Au2 Sr1 Zn6 (#123) by DFT (r2SCAN) → Au-site Vzz -15.4 ×10²¹ V/m², ηQ(Au) 0.00
β-gallia (#12), defect pair of an oxygen vacancy and hafnium replacing gallium by hybrid DFT (HSE06) → pair binding energy (positive = bound) for Hf_Ga• + V_O× -> (Hf_Ga–V_O)• -0.56 eV
wolframite-type indium orthovanadate (#13), vanadium-on-indium antisite by DD-RSH-CAM (remark: further charges may be stable) → (+/0) defect level above the top of the valence band 2.44 eV, (+/0) defect level below the bottom of the conduction band 1.43 eV
monoclinic hafnium dioxide (#14), sodium replacing hafnium, optimal growth conditions for forming the defect by r2SCAN with HSE06 band edges → defect formation energy ΔHD,q (q = -1, EF = EV) 6.08 eV, defect formation energy ΔHD,q (q = -2, EF = EV) 7.37 eV, defect formation energy ΔHD,q (q = -3, EF = EV) 8.99 eV
Au2 Cu6 Zn1 (#12) by DFT (r2SCAN) → Au-site Vzz -17.4 ×10²¹ V/m², ηQ(Au) 0.33, abs(CQ) for Au 230 MHz, highest-frequency Au NQR line 117 MHz
Au1 Ba1 I1 Sr1 (#160), Au-197 Mossbauer data by r2SCAN+rVV10 → quadrupole splitting ΔEQ of Au 0.77 mm/s, Au-site Vzz 7.22 ×10²¹ V/m², ηQ(Au) 0.00
Ag2 Hg1 Se4 Si1 (#121) by r2SCAN+rVV10 → Si-site Vzz -0.20 ×10²¹ V/m²
Ir2 Ta5 Ti1 (#115), Ir-193 Mossbauer data by DFT (r2SCAN) → quadrupole splitting ΔEQ of Ir 0.64 mm/s, Ir-site Vzz 3.75 ×10²¹ V/m², ηQ(Ir) 0.83
Cr2 Pd9 V1 (#123) by r2SCAN + spin-orbit coupling → magnetocrystalline anisotropy constant 0.57 MJ/m³, magnetocrystalline anisotropy energy 0.21 meV per magnetic atom
Ag1 Sr2 Y1 (#99) by DFT (r2SCAN) → Y-site Vzz 3.29 ×10²¹ V/m², Ag-site Vzz -1.84 ×10²¹ V/m²
La2IrAuZn4 (Amm2), 193Ir Mössbauer spectrum by DFT (r2SCAN) → quadrupole splitting ΔEQ of Ir 5.92 mm/s, Ir-site Vzz 37.9 ×10²¹ V/m², ηQ(Ir) 0.28
Br2 F4 Ir1 Rb2 (#139) by DFT (r2SCAN) → size of the spin moment per iridium atom with spin-orbit interaction included 0.27 Bohr magnetons, total ms (with SOC) 0.47 μB per formula unit